DFT results

## PtZr2HfS8 in C2/m
DFT-LDA results
remark: doubtful: it includes the strain energy of another functional's geometry
formation energy per atom: -1.38 eV/atom

## SnPb3SeTe3 in P4/mmm
optB88-vdW results
formation energy per atom: -0.48 eV/atom

## HgCu2SiSTe2Se in Cm
MS-PBEl results
remark: doubtful: it includes the strain energy of another functional's geometry
formation energy per atom: -0.17 eV/atom

## HgCu3Ti4 in I4/mmm
MACE-MPA-0 (machine-learned potential) results
formation energy per atom: 0.00 eV/atom

## GaCa2Sr in P4/mmm
r2SCAN meta-GGA results
formation energy per atom: -0.23 eV/atom

## GaTiSr2N in P4/mmm
SevenNet-l3i5 (machine-learned potential) results
formation energy per atom: -0.49 eV/atom

## RuY in P6_3/mmc
DFT-LDA results
formation energy per atom: -0.20 eV/atom

## Pb6STe5 in P-3m1
optB86b-vdW results
remark: doubtful: it includes the strain energy of another functional's geometry
formation energy per atom: -0.44 eV/atom

## IrCsS2 in P6_3/mmc
optB88-vdW results
formation energy per atom: -0.84 eV/atom

## TiW2C3 in Cm
r2SCAN+SOC results
formation energy per atom: -0.20 eV/atom

## PtTa2 in I4/mmm
HSE06 hybrid DFT results
formation energy per atom: -0.52 eV/atom

## SnInMg2Sr in I4mm
MS-B86bl results
remark: doubtful: it includes the strain energy of another functional's geometry
formation energy per atom: -0.41 eV/atom

## Ga2ZnAuSr in I-4m2
r2SCAN+SOC results
formation energy per atom: -0.52 eV/atom

## Cu3Ag5 in P4/mmm
DFT (PBEsol) results
formation energy per atom: 0.08 eV/atom

## Li4Mg2ZnCdAs4 in I-42m
DFT-LDA results
formation energy per atom: -0.63 eV/atom

## Mo5GeSi4 in P4/mmm
DFT-LDA results
remark: doubtful: it includes the strain energy of another functional's geometry
formation energy per atom: -0.12 eV/atom